Simulation summary

HSE06 hybrid DFT run on Mg2Al2Se5 (P-3m1) finished: volume = 24.4 Å³/atom